Computed values

Q: What does HSE06 give for GeSn2 (P3m1) (uniaxial strain ∥ [0001]: +3%)?
A: The computed electronic band gap is 0.00 eV.